First-principles data

[PBEsol] cubic Ta-Ni-Al compound TaNi2Al (Fm-3m): cell volume per atom = 13.0 A^3/atom
[PET-OMat-S (machine-learned potential)] Ni4GaAs3 (P-6m2): cell volume per atom = 14.3 A^3/atom